K interstitial near the SiO2/Si3N4 interface, 2.6 Å into the amorphous SiO2 from interface 2, bonded to 7 O at charge +1 / r²SCAN (remark: one site in one model; shallow levels aren't counted) / thermodynamically stable charge state for all Fermi levels in the gap of amorphous Si3N4 1 e